First-principles data

Sn3MoS4Te4 (Cm, monoclinic), neutral Mo-on-Te antisite (3-fold site), simulation box of 24 atoms / AM05 / electronic density of states near the Fermi level (within about 0.4 eV): 0.401 states/eV per atom
RhIr2Cr (I4/mmm, tetragonal), neutral Ir vacancy defect, relative to the pure elements, supercell of 32 atoms / DFT (PBEsol) / defect formation enthalpy ΔHf: 2.79 eV
BiAgSr(11-20) (P6_3mc, hexagonal), 7.3 Å slab / r2SCAN meta-GGA (remark: doubtful: it includes the strain energy of another functional's geometry) / surface energy γ: 0.66 J m⁻²
ordered Mg0.25Cd0.5Zn0.25Se(11-20) (P3m1, trigonal), 4.2 Å slab / HISS / IP: 6.97 eV